## As₂Au₅Sn (Immm)
PBEsol results
elastic Debye temperature: 121.7 K

## Ca4P2HBr (R-3m)
r2SCAN results
elastic Debye temperature: 324.6 K